DFT results

Au2O(SeO3)2 in Pba2
functional: r²SCAN + spin-orbit coupling
remark: The undoped crystal's own electrons and holes change the coefficient by 10 μV/K or more up to 10¹⁸ per cm³ at 900 K, and the second set's often at heavier doping and lower temperature too. Those values hang on the gap, and on giving electrons and holes the same relaxation time. r2SCAN usually makes a gap too narrow. HSE06 gives these bands a gap of 3.03 eV; The holes are so heavy that they may hop rather than move in bands, which the calculation assumes
intrinsic Seebeck coefficient along the a axis at 900 K: -883 uV/K
Seebeck coefficient S_b of the undoped material at 900 K: -1024 uV/K
intrinsic Seebeck coefficient along the c axis at 900 K: -952 uV/K

rhombohedral ZrAl₈C₇ (zirconium aluminum carbide) in R3̄m
functional: r²SCAN + spin-orbit coupling
remark: The undoped crystal's own electrons and holes change the coefficient by 10 μV/K or more up to 10²⁰ per cm³ at 300 K, up to 10²¹ at 600 K and up to 10²¹ at 900 K, and the second set's often at heavier doping and lower temperature too. Those values, of which some even have their sign reversed, hang on the overlap, and on giving electrons and holes the same relaxation time. r2SCAN can close a real gap. HSE06 gives these bands a gap of 0.30 eV
intrinsic Seebeck coefficient at 300 K: -71 uV/K
intrinsic Seebeck coefficient at 600 K: -67 uV/K
intrinsic Seebeck coefficient at 900 K: -60 uV/K

monoclinic Ba₃Ta₂S₈ (barium tantalum sulfide) in P2/m
functional: HSE06 + spin-orbit coupling
intrinsic thermopower along the most conductive direction at 900 K: -213 uV/K
intrinsic S at T = 900 K along the principal axis with the second-largest σ: -601 uV/K
thermoelectric power of the undoped crystal along its least conducting principal axis at 900 K: -275 uV/K

trigonal SnAs₄Se₇ in P3̄m1
functional: HSE06 + spin-orbit coupling
intrinsic Seebeck coefficient along the a axis at 300 K: -279 uV/K
intrinsic Seebeck coefficient along the a axis at 600 K: -169 uV/K
intrinsic Seebeck coefficient along the a axis at 900 K: -131 uV/K

monoclinic LaCoC₂ (lanthanum cobalt carbide) in Cc
functional: r²SCAN + spin-orbit coupling
remark: The undoped crystal's own electrons and holes change the coefficient by 10 μV/K or more up to 10²⁰ per cm³ at 300 K, up to 10²¹ at 600 K and up to 10²¹ at 900 K, and the second set's often at heavier doping and lower temperature too. Those values, of which some even have their sign reversed, hang on the gap, and on giving electrons and holes the same relaxation time. r2SCAN usually makes a gap too narrow. HSE06 gives these bands a gap of 0.31 eV
thermoelectric power of the undoped crystal along its least conducting principal axis at 300 K: -169 uV/K
thermoelectric power of the undoped crystal along its least conducting principal axis at 600 K: -161 uV/K
thermoelectric power of the undoped crystal along its least conducting principal axis at 900 K: -125 uV/K

Ba3SiO in Pnma
functional: r²SCAN + spin-orbit coupling
remark: The undoped crystal's own electrons and holes change the coefficient by 10 μV/K or more up to 10¹⁹ per cm³ at 600 K and up to 10²⁰ at 900 K, and the second set's often at heavier doping and lower temperature too. Those values, of which some even have their sign reversed, hang on the gap, and on giving electrons and holes the same relaxation time. r2SCAN usually makes a gap too narrow. HSE06 gives these bands a gap of 0.60 eV
intrinsic Seebeck coefficient along the c axis at 300 K: 322 uV/K
intrinsic Seebeck coefficient along the c axis at 600 K: 188 uV/K
intrinsic Seebeck coefficient along the c axis at 900 K: 111 uV/K

MoO2Br2 in Cc
functional: r²SCAN + spin-orbit coupling
remark: The undoped crystal's own electrons and holes change the coefficient by 10 μV/K or more up to 10¹⁸ per cm³ at 900 K, and the second set's often at heavier doping and lower temperature too. Those values hang on the gap, and on giving electrons and holes the same relaxation time. r2SCAN usually makes a gap too narrow. HSE06 gives these bands a gap of 1.98 eV
intrinsic thermopower along the most conductive direction at 900 K: -141 uV/K
intrinsic S at T = 900 K along the principal axis with the second-largest σ: -360 uV/K
thermoelectric power of the undoped crystal along its least conducting principal axis at 900 K: 839 uV/K

orthorhombic ZrGeSe₃S in Cmc2₁
functional: r²SCAN + spin-orbit coupling
remark: The undoped crystal's own electrons and holes change the coefficient by 10 μV/K or more up to 10¹⁸ per cm³ at 900 K, and the second set's often at heavier doping and lower temperature too. Those values hang on the gap, and on giving electrons and holes the same relaxation time. r2SCAN usually makes a gap too narrow. HSE06 gives these bands a gap of 1.24 eV
intrinsic Seebeck coefficient at 600 K: 53 uV/K
intrinsic Seebeck coefficient at 900 K: 36 uV/K